r2SCAN+rVV10 run on pristine monoclinic HfO₂(001), surface Hf atom (bonded to 4 O, and to N of the adsorbate; 0.7 Å below the adsorbate-free surface's top heavy atom) beside intact adsorbed SiMe2(NMe2)2, 0.95 nm⁻² coverage (remark: the surface is metastable, as it has a lower form; a bond of the surface opens) finished: d_min(Hf–O) = 1.92 Å, length of the longest hafnium–oxygen bond = 2.16 Å, r(Hf_surf–N_ads) = 2.32 Å